Computed values

Calculations on Tl6Na (P-6m2, No. 187) with r2SCAN yield a net moment of 0.0 μB/atom.